{"formula": "ScNbO4 (scandium niobate)", "sg": "C2/m, no. 12", "xc": "SevenNet-l3i5 (machine-learned potential)", "lowest zone-center optical phonon frequency (negative if imaginary) [cm^-1]": 80.12}
{"formula": "Ti2MnRu", "sg": "Fm-3m, no. 225", "xc": "DFT (PBEsol)", "DOS within ~0.2 eV of EF [states/eV per atom]": 0.719, "⟨vF⟩ [10⁵ m/s]": 4.125, "spin polarization P close to the Fermi level [%]": -26.56, "maximum local spin moment [μ_B]": 0.519}
{"formula": "LaBiO2S", "sg": "P21/m, no. 11", "xc": "DFT (PBEsol)", "Debye temperature from elastic constants [K]": 233.4}
{"formula": "Co2NiIn2", "sg": "R3m, no. 160", "case": "on the lattice of Co2NiAl2", "xc": "AM05", "magnetic moment [μB/atom]": 0.36}
{"formula": "Mg2CdHgTe4", "sg": "P3m1", "xc": "DFT (PBEsol)", "lowest zone-center optical phonon frequency (negative if imaginary) [cm^-1]": 21.00}
{"formula": "FrAu2CuSe2", "sg": "C2/m", "xc": "r2SCAN+D3(BJ)", "harmonic average of the effective mass of holes over crystal directions [m0]": 0.503}
{"formula": "InGa3As2SbP", "sg": "Pm, no. 6", "xc": "r2SCAN meta-GGA", "theoretical density [g/cm³]": 5.192, "average distance from each atom to its closest neighbor [angstrom]": 2.468, "a [angstrom]": 7.167, "b-axis length [angstrom]": 4.128, "c lattice constant [angstrom]": 7.186, "β (conventional cell) [deg]": 109.5}
{"formula": "B2 CoGa", "sg": "Pm-3m, no. 221", "xc": "GW (G₀W₀@PBEsol)", "calculated electronic band gap [eV]": 0.00}